Calculated properties

orthorhombic titanium disilicide [Fddd], randomly distributed substitutional Co on Ti sites, 2.9 defects per 100 lattice sites, i.e. 9% of the Ti sublattice, static lattice, directionally averaged by LDA + Kubo-Greenwood on PBEsol geometries => electrical resistivity in the T → 0 limit 116 μΩ-cm, residual resistivity per unit defect concentration 41 μΩ cm per % of sites
hexagonal vanadium disilicide [P6_222], random distribution of interstitial oxygen, defect-to-lattice-site ratio 12.2:100, initial spin moments aligned parallel, no thermal displacements, directional average, majority and minority spin channels as parallel resistors by PBEsol + Kubo-Greenwood (remark: not checked against measurements; spin mixing could raise it; the true value may be far higher, owing to localization; the host has few or slow carriers, so it may be off severalfold; the interstitials may not be on their most stable site; another site could change it twofold or more) => electrical resistivity in the T → 0 limit 308 μΩ-cm, residual resistivity per unit defect concentration 25 μΩ cm per % of sites
Rh [Fm-3m], randomly placed V atoms on Rh sites, 2.9 per 100 lattice sites, atoms at rest, averaged over directions by PBEsol + Kubo-Greenwood => electrical resistivity in the T → 0 limit 7.0 μΩ-cm, residual resistivity per unit defect concentration 2.4 μΩ cm per % of sites
cubic iridium [Fm-3m], randomly distributed substitutional In on Ir sites, concentration of 12.0 per 100 host sites, no thermal vibrations, isotropic average by PBEsol + Kubo-Greenwood => electrical resistivity in the T → 0 limit 54.5 μΩ-cm, residual resistivity per unit defect concentration 4.5 μΩ cm per % of sites
NiSi2 [Fm-3m], randomly placed Cl atoms on Si sites, 12.1 per 100 lattice sites, or 18% of the Si sites, atoms at rest, averaged over directions by r2SCAN + Kubo-Greenwood on PBEsol geometries (remark: the lattice partly rebuilt itself on relaxing; a cell changed shape, which a film might not allow) => electrical resistivity in the T → 0 limit 234 μΩ-cm, residual resistivity per unit defect concentration 19 μΩ cm per % of sites
cubic trimolybdenum silicide [Pm-3n], random distribution of interstitial nitrogen, concentration of 6.2 per 100 host sites, no thermal vibrations, isotropic average by r2SCAN + Kubo-Greenwood on PBEsol geometries (remark: not checked against measurements) => electrical resistivity in the T → 0 limit 71.0 μΩ-cm, residual resistivity per unit defect concentration 11 μΩ cm per % of sites
orthorhombic Al2Ti [Cmmm], randomly distributed substitutional Ti on Al sites, defects on 6.2 out of 100 sites in the crystal or 9% of aluminum positions, ferromagnetic start, no atomic motion, orientational average, majority and minority spins conducting in parallel by PBEsol + Kubo-Greenwood (remark: spin mixing could raise it; relaxed without spin) => electrical resistivity in the T → 0 limit 132 μΩ-cm, residual resistivity per unit defect concentration 21 μΩ cm per % of sites
cubic tantalum [Im-3m], randomly distributed substitutional Rh on Ta sites, concentration of 3.0 per 100 host sites, no thermal vibrations, isotropic average by PBEsol + Kubo-Greenwood => electrical resistivity in the T → 0 limit 7.2 μΩ-cm, residual resistivity per unit defect concentration 2.4 μΩ cm per % of sites
Mo [Im-3m], randomly placed Ti atoms on Mo sites, 12.0 per 100 lattice sites, atoms at rest, averaged over directions by PBEsol + Kubo-Greenwood => electrical resistivity in the T → 0 limit 9.1 μΩ-cm, residual resistivity per unit defect concentration 0.76 μΩ cm per % of sites